Computed values

Within PBEsol ΔSCF on r2SCAN+rVV10 geometries, a surface Cu atom (bonded to 9 Cu, and to O of the adsorbate; 0.1 Å above the adsorbate-free surface's top heavy atom) beside intact adsorbed ethylene glycol on Cu(111) (clean surface) (adsorbate coverage of 1.14 per nm²) is found to have a core-level Cu 2p3/2 binding energy (from the Fermi level, calibrated to one measured line) of 932.42 eV and a core-level Cu 2p3/2 binding-energy shift (relative to the substrate's own line) of -0.39 eV.